Simulation summary

Calculations on the (001) Ta$_6$RhPt$_5$ surface in Immm, orthorhombic (film 17.8 angstroms in thickness) with HSE yield a workfunction of 4.5 eV. With vdW-DF3-opt1, we obtain for Nb$_6$Mo$_6$Pb$_2$SiGe in R3, rhombohedral a N(E) within ~0.4 eV of E$_F$ of 0.498 states/eV per atom.